Computed values

We ran LAK on r²SCAN geometries on an H atom (of a hydroxyl; nearest O at 0.963 and 2.87 Å; its O has Zn at 1.96 Å (which has 4 O), In at 2.22 Å (5 O)) at interstitial H (charge -1; as a hydroxyl; nearest metals Zn at 2.4 Å, In at 2.7 Å, Ga at 3.0 Å, Zn at 3.4 Å and Zn at 4.0 Å) in amorphous InGaZnO4 of low density (4.75 g/cm³) (remark: such values missed their lab check, which had only other elements; a learned potential made the glass; metals trap two of the electrons, and in HSE06 such forms are almost never as stable as charge +1; includes a lasting rearrangement of the glass) and found that its ²H NMR quadrupolar coupling parameter C_Q is 0.319 MHz and its η (EFG) is 0.02.
We ran r²SCAN on HSE06 geometries on sodium replacing gallium (Na(Ga)) in GaN (charge 0, spin 1, about Cs symmetry, nucleus: Ga with 4 N at 1.93 to 1.96 Å, 1.96 Å from the atom with the most spin, mean of 2 alike) and found that its nuclear quadrupole coupling constant (NQCC) of gallium-69 is 13.7 MHz and its Voronoi atomic spin population ρ is -0.005 electrons.
When a nitrogen–nitrogen defect pair (N(i)–N(i)) in Si (charge 0, C2h symmetry, local vibrational mode: the 5th highest of 8, mostly of atoms other than the defect's N and N) is calculated with DFT (r2SCAN), the ¹⁴N → ¹⁵N isotope shift of the harmonic frequency with both defect N atoms substituted is -1.5 cm^-1.
We ran r²SCAN+rVV10 on the band of the antisymmetric Si-N stretch of NH bonded to two Si (one mode per cell) at the reacting site before the step N-H* + Hf(OMe)4 → N-Hf(OMe)3* + MeOH on β-Si3N4(0001) with NH2 and NH coverages of 6.0 and 6.0 nm⁻² (cell covering 1.5 square nanometres) (remark: not checked against measurements; less sure, as it couples to atoms that were held) and found that its IR band intensity per simulation cell (electric field along the surface normal) is 2.4 km/mol.
When Y-substituted wurtzite Al0.67Sc0.33N (8.33% cation-site substitution) ((0001) film, +2% biaxial strain, one Al28Sc16Y4N48 SQS, single-domain) is calculated with r²SCAN+rVV10, the electronic (clamped-ion) part of the piezoelectric coefficient e33 is -0.34 C m⁻², the ionic contribution to the piezoelectric coefficient e33 is 3.66 C m⁻² and the elastic stiffness coefficient C33, clamped-ion contribution is 327 GPa.
We ran transition-state theory on optB88-vdW//r²SCAN+rVV10 on Mo(CO)6 adsorbed on a full inhibitor layer of 1,2,4-triazole (bound by triazole + OH* → C2H2N3* + H2O; 3.4 per nm²) on OH-terminated amorphous SiO2 (4.1 OH nm⁻²) (cell footprint 1.45 nm²) (remark: not checked against measurements; one patch of a glass that a learned potential made; the slab has a lower form; with estimated vibrations) and found that its Arrhenius desorption activation energy of the intact molecule at 250 °C is 0.63 eV, its log10(k_des/s⁻¹) for molecular desorption at 150 °C is 8.9, its log10(k_des/s⁻¹) for molecular desorption at 250 °C is 10.3 and its log10(k_des/s⁻¹) for molecular desorption at 350 °C is 11.3.
When a C atom (in C6H18N3Si; bonded to 3 H and N; one of 6 alike) of reacted SiH(NMe2)3 (split into C6H18N3Si (on Ru) and H (on Ru)) on bare (110) face of RuAl (adsorption density 1.00 nm⁻²) is calculated with r²SCAN+rVV10 (remark: other products may be lower), the shortest C–H bond is 1.09 angstrom, the distance from C to its farthest bonded H neighbor is 1.10 angstrom, the d(C–N) is 1.45 angstrom and the z coordinate relative to the highest non-hydrogen atom of the slab without adsorbate is 4.9 angstrom.
We ran r²SCAN + SOC on InNNi3 in Pm-3m (r²SCAN geometry) and found that its ⟨v_F⟩ is 3.77 ×10⁵ m/s.
We ran PBEsol on rescaled r²SCAN geometries on a freestanding 1.24-nm-thick (100)-oriented thin film of CoSi2 in Fm-3m (9 atomic planes, top and bottom surfaces terminated by silicon) and found that its electronic density of states at the Fermi energy, N(E_F) is 0.491 states/(eV atom).
When an N atom (bonded to H, C and Si, and to Hf of the surface; one of 2 alike) of intact adsorbed SiH2(NHtBu)2 on hydroxylated m-HfO2(-111) with terminal and bridging OH coverages of 2.3 and 2.3 nm⁻² (adsorption density 0.76 nm⁻²) is calculated with r²SCAN+rVV10, the d(N–H) is 1.02 angstrom, the d(N–C) is 1.50 angstrom, the d(N–Si) is 1.98 angstrom, the length of the N-Hf bond to the substrate is 2.27 angstrom and the z coordinate relative to the highest non-hydrogen atom of the slab without adsorbate is 0.7 angstrom.
We ran r²SCAN+rVV10//rev-vdW-DF2 on the surface reaction Al(acac)Cl2(ads) → AlCl2(ads) + acac(ads) on NiAl(110) with Al/Ni termination (acac: acetylacetonate) (remark: this method puts whole depositions too far uphill) and found that its ΔE_rxn (species adsorbed separately) is 0.57 eV.
When ReSiTa in P-62m (r²SCAN geometry) is calculated with r²SCAN + Boltzmann transport with a constant relaxation time (remark: this method missed its lab check on Hall coefficients for a constant mean free path; the mean Hall coefficient's sign depends on the scattering that is assumed; may not be converged), the ordinary Hall coefficient for B ∥ a and ω_cτ ≪ 1 at 295 K (R_H < 0 for electrons) is -2.40 ×10⁻¹⁰ m³/C, the ordinary Hall coefficient R_0 in the low-field limit (T = 295 K, H ∥ c, negative for electrons) is -2.09 ×10⁻¹⁰ m³/C and the direction-averaged initial slope dρ_H/dB of the ordinary Hall resistivity at 295 K (negative if electron-like) is -2.30 ×10⁻¹⁰ m³/C.